Calculated properties

formula & system & theory & remark & result \\
\hline
β-Si3N4(0001) with 6.0 NH2 and 6.0 NH per nm² & band of the symmetric N-C stretch of CH3 bonded to N (mixed with the rock of CH3 bonded to N; 2 modes per cell) at the reacting site after the step N-H* + SiMe2(NMe2)2 → N-SiMe(NMe2)2* + CH4, 1.5 nm² cell & PBEsol & the product may have lower forms & mean bond distance of the stretching bonds 1.444 Å \\
Ir(CH3C(O)CC(CH3)O)(cod) adsorbed on Ir(111) & cod: 1,5-cyclooctadiene & rev-vdW-DF2 & - & longest iridium-carbon bond length in the adsorbate 2.19 Å \\